[HSE06] Cs4Au2PSb (space group Amm2, orthorhombic): calculated minimum vertical band gap = 1.693 eV, VRH shear modulus G = 4.25 GPa, isotropic Young's modulus in the Voigt–Reuss–Hill (VRH) scheme = 11.67 GPa, polycrystalline Poisson's ratio ν (Hill average) = 0.372, polycrystalline longitudinal elastic wave velocity vl = 1.921 km s⁻¹, speed of sound (shear waves, polycrystal) = 0.867 km s⁻¹
[HSE06] Ag2CdSiS2Se2 (space group C2, monoclinic), +1.6% biaxial strain in (001), no Poisson relaxation: calculated minimum vertical band gap = 1.840 eV, median optical excitation energy = 6.431 eV
[r2SCAN] Ag3NO3Se (space group R3c, rhombohedral): calculated minimum vertical band gap = 1.000 eV
[HSE12s] P3Cl14Br (space group I4/m, tetragonal), -3% uniaxial strain parallel to [110]: calculated minimum vertical band gap = 2.924 eV
[HSE06] Al3GaS4Te2 (space group Cm, monoclinic): calculated minimum vertical band gap = 0.963 eV
[HSE06] As3N5 (space group C2/c, monoclinic), external pressure of 15 GPa: calculated minimum vertical band gap = 3.028 eV, hole effective mass (harmonic mean over directions) = 0.905 m0
[HSE06] CaNaAuGeS4 (space group C2, monoclinic), -4.5% biaxial strain in (010), no Poisson relaxation: calculated minimum vertical band gap = 2.599 eV, hole effective mass (harmonic mean over directions) = 0.771 m0, mean in-plane stress σ∥ (positive = tensile) = -5.281 GPa
[HSE06] RbKNaAs (space group P63mc): calculated minimum vertical band gap = 0.658 eV, hole effective mass (harmonic mean over directions) = 0.839 m0
[SG4] Pb2Cd2SnSe5 (space group P-1, triclinic), external pressure of 2 GPa: calculated minimum vertical band gap = 0.837 eV
[PBEsol+D3] Li2S (space group P63/mmc, hexagonal): calculated minimum vertical band gap = 3.421 eV
[HSE06] BaIrRhO6 (space group P312, trigonal) (remark: doubtful): calculated minimum vertical band gap = 0.617 eV
[mTASK] InAl2P2Bi (space group Imm2, orthorhombic): calculated minimum vertical band gap = 1.023 eV
[GW (G0W0@PBE)] MgZn3STe3 (space group Amm2, orthorhombic): calculated minimum vertical band gap = 1.366 eV
[HSE06+D3] YClAt2 (space group R3m), on the lattice of LaClAt2: calculated minimum vertical band gap = 2.634 eV, hole effective mass (harmonic mean over directions) = 0.590 m0
[PBE0] SnGeSeTe (space group P21/m, monoclinic): calculated minimum vertical band gap = 1.040 eV
[GW (G0W0@PBE)] C7H9NO2S (space group P1, triclinic): calculated minimum vertical band gap = 6.527 eV
[HSE06] Na2CdBr4 (space group Cmmm), -2.25% uniaxial strain along [001]: calculated minimum vertical band gap = 4.379 eV, median optical excitation energy = 9.523 eV, energy difference ΔE with respect to the unstrained lattice = 1.827 meV atom⁻¹, uniaxial stress (tension positive) = -0.733 GPa
[GW (G0W0@r2SCAN)] GaAl4N5 (space group I-4): calculated minimum vertical band gap = 5.218 eV
[r2SCAN] Al7P6Sb (space group Cm, monoclinic), external pressure of 2 GPa: calculated minimum vertical band gap = 0.787 eV
[HSE06] Pb2Mg3S4Se (space group R3m, rhombohedral): calculated minimum vertical band gap = 1.809 eV
[HSE06] AlGa3Se4Te2 (space group Cm, monoclinic): calculated minimum vertical band gap = 1.821 eV
[HISS] C12H14Cl2N2O8 (space group P-1, triclinic), external pressure of 1.5 GPa: calculated minimum vertical band gap = 5.247 eV
[HSE06] AgCuZnGeTe4 (space group I-4, tetragonal), +2% (001) biaxial strain (remark: doubtful): calculated minimum vertical band gap = 0.308 eV
[RS-DDH] NaCdI3 (space group R-3), +2% biaxial strain in the (0001) plane: calculated minimum vertical band gap = 3.719 eV